DFT results

GGA-PBEsol gives EuLaP2O8 (I-4m2) (+2% biaxial strain in the (110) plane) a computed E_gap of 0.00 eV.
GGA-PBE gives SnSi2O6 (C2) an effective mass of electrons of 0.61 m_0.
GGA-PBEsol gives Nb2SrCaO6 (P4/mmm) a min. optical phonon freq. at Γ (imag. as negative) of -80.16 1/cm.
CHGNet 0.3.0 (machine-learned potential) predicts that Fe2BiTiO6 (R3) has a volume per atom of 12.1 Å^3/atom.
GGA-PBEsol predicts that NiPdGe2 (Pmn21) has a DOS at EF of 0.299 states/eV per atom.
MACE-MPA-0 (machine-learned potential) predicts that Mo3WSe8 (Imm2) (remark: doubtful: it includes the strain energy of another functional's geometry) has a ΔEf of -0.61 eV/atom.
HSE06@PBE predicts that defect chalcopyrite cadmium selenogallate has a computed E_gap of 2.11 eV. Measurements on it find a band gap of 2.43 eV (defect chalcopyrite, 298 K).
PBEsol+U gives Mg2SSe (R3m) a hole conductivity effective mass (directional harmonic mean) of 0.631 m_0.